First-principles data

At the PBE0-D3(BJ)//ωB97X-D3(BJ) level, the reactant complex of the gas-phase abstraction Mo((CH3)3CN)2Cl2 + CH3 → Mo((CH3)3CN)2Cl + CH3Cl (2S+1 = 2) (remark: not checked against measurements) shows a relative enthalpy at 298 K (vs. separated reactants) of -6.6 kJ/mol.

At the rev-vdW-DF2 level, the reaction TiCpCl3(g) + 1/2 H2(g) + 7/2 SiH4(g) → TiSi2(s) + 3/2 SiCl2(g) + 5 CH4(g) (remark: this method missed its lab check, putting depositions too far uphill) shows a reaction energy (electronic) of -3.52 eV, a free energy change of the reaction at 200 °C, 1 bar of each gas of -3.66 eV, a free energy change of the reaction at 300 °C, 1 bar of each gas of -3.87 eV and a free energy change of the reaction at 400 °C, 1 bar of each gas of -4.06 eV.

At the HSE06 on r2SCAN geometries level, an O atom (bonded to 2 Ga and 1 Zn; 3.51 Å from the defect) at interstitial H (charge -1; as H on metal; nearest metals Ga at 1.5 Å, Zn at 2.1 Å, Ga at 2.7 Å, Zn at 2.9 Å and Ga at 3.1 Å) in amorphous ternary oxide containing gallium and zinc in a mole ratio of 1 to 1 (remark: such values missed their lab check; a learned potential made the glass; usually not the lowest form at this charge; includes a lasting rearrangement of the glass) shows a ¹⁷O C_Q of -3.59 MHz.

At the HSE06 ΔSCF on r2SCAN+rVV10 geometries level, an N atom (bonded to 2 C, and to Ti of the surface) of intact adsorbed imidazole on hydroxylated anatase TiO2(001), with 4.7 terminal OH per nm² (coverage 0.78 per nm²) (remark: the real surface's full reconstruction is left out) shows a N 1s BE (vs. E_vac of the adsorbate-free surface, one-point calibration to experiment) of 405.11 eV.

According to rev-vdW-DF2//r2SCAN+rVV10, the etch step *TaOF + *F → TaOF2(g) (the Ta is an adatom, and takes F from the terrace) on Ta(110) whose terrace holds 7.3 F atoms per nm² (1.23 nm² surface cell) (remark: not checked against measurements; a higher saddle may lie on the way; its electronic state is in doubt; the open-shell product is less sure) has an overall barrier height with desorption, max(E_j − E_i) for state j after state i of 4.30 eV.

According to RPBE//r2SCAN+rVV10, the etch step (*N)SiF3 + Cl(g) → *N• + SiClF3(g) (Cl• breaking the last Si-N back bond, from the Si side; once the site has reacted with 2 HF) on amorphous Si3N4 with 4.3 F and 4.3 NH per nm² (initial bond lengths at one Si site: Si–F 1.57, 1.58, 1.58 Å, Si–N 1.67 Å, cell area 1.16 nm²) (remark: not checked against measurements; its edge-sharing tetrahedra may be unusually reactive; one patch of a glass that a learned potential made; one site of one small amorphous model; the product is barely a minimum; the surface is metastable, as it has a lower form) has an E_des of the gaseous product of -0.11 eV.

According to PBEsol + harmonic transition-state theory on rescaled r2SCAN geometries and vibrations, interstitial iodine (I_i) diffusion in Pd (palladium) (Fm-3m) (exposed to I2 at 1 bar, extrapolated from infinite dilution, ignoring compound formation) (remark: not checked against measurements; run without spin, though r2SCAN would give the crystal moments; the small cell strains the interstitial, raising its energy; the small cell strains the saddle, raising its energy; one saddle of the network is mostly a move of host atoms, with an assumed prefactor) has a common logarithm of the permeability coefficient in atoms per metre per second at 100 °C of -50.4, a common logarithm of the permeability coefficient in atoms per metre per second at 400 °C of -19.7 and a common logarithm of the permeability coefficient in atoms per metre per second at 800 °C of -5.4.

At the r2SCAN+rVV10 level, the reaction Ge-Se + H2S → Ge-SH + H-Se of one molecule with one Ge-Se bond in GeSe2 glass (at a single Ge–Se bond (length 2.38 Å) picked for a low-lying product, the Ge attacked having 4 Se bonded and the Se leaving having 2 Ge, angled 81° to the bond, molecule beside it, pre-reaction) (remark: a learned potential made the glass) shows a partial charge of the attacked germanium from Bader analysis of 0.99 e, a leaving Se Bader charge of -0.47 e, a Bader charge of the molecule-derived S of 0.04 e and a transferred-H Bader charge of -0.02 e.

At the RPBE on r2SCAN geometries level, tin impurity atoms dissolved in WC (tungsten carbide) (P-6m2, no. 187) (chemical potentials bounded by the elemental phases or spontaneous vacancy formation, competing compounds not considered) (remark: the same calculation in r2SCAN missed its lab check; this route is in doubt) shows a W-rich equilibrium activation enthalpy of diffusion via V_C, with its most stable site as the zero of energy of 8.68 eV and an activation energy for C-vacancy-mediated diffusion at equilibrium under C-rich conditions, referenced to the most stable site of 9.90 eV.

According to LAK on r2SCAN geometries, an O atom (bonded to 2 In and 2 Ga; 3.08 Å from the defect) at interstitial H (charge -1; as H on metal; nearest metals In at 1.7 Å, In at 2.3 Å, Ga at 3.0 Å, In at 3.1 Å and Ga at 3.1 Å) in amorphous ternary oxide containing indium and gallium in a mole ratio of 1 to 2 (remark: such values missed their lab check; a learned potential made the glass; usually not the lowest form at this charge) has a ¹⁷O C_Q of -3.19 MHz.

At the optB88-vdW//rev-vdW-DF2 level, EtCp adsorbed on Ir(100) (remark: the same calculation in rev-vdW-DF2 missed its lab check) shows a formation energy w.r.t. CH4(g) + H2(g) of 3.99 eV.

At the transition-state theory on HSE06//r2SCAN+rVV10 with r2SCAN+rVV10's prefactor level, an isolated Ru atom on a WS2 monolayer under 1.5% in-plane biaxial tensile strain (remark: the same calculation in r2SCAN+rVV10 missed its lab check on barriers) shows a single-path hopping rate in the most favourable direction at 25 °C of 0.0045 s⁻¹, a single-path hopping rate in the most favourable direction at 100 °C of 6.6 s⁻¹, a single-path hopping rate in the most favourable direction at 250 °C of 27000 s⁻¹ and a single-path hopping rate in the most favourable direction at 400 °C of 2.7e+06 s⁻¹.